Within a calculation of effective masses (r²SCAN on HSE06's structure, without spin-orbit coupling), Cu₃TaTe₂Se₂ (#35) is found to have a minimum directional electron effective mass of 0.75 m₀, an effective electron mass m_n* in the direction of largest mass of 1.66 m₀, an electron density-of-states effective mass of 1.47 m₀, a CB to CB+1 separation ΔE at the CBM k-point of 0.68 eV, a smallest splitting between the lowest and next conduction bands near the conduction band minimum of 0.45 eV and a magnitude of the exchange splitting of the conduction band edge of 0.00 eV. CdIn₄P₄S (#160) was studied in r²SCAN+rVV10, where its minimum directional electron effective mass equals 0.10 m₀, its effective electron mass m_n* in the direction of largest mass equals 0.10 m₀, its CB to CB+1 separation ΔE at the CBM k-point equals 0.71 eV, its smallest splitting between the lowest and next conduction bands near the conduction band minimum equals 0.62 eV, its magnitude of the exchange splitting of the conduction band edge equals 0.00 eV and its smallest principal effective mass of holes equals 0.47 m₀.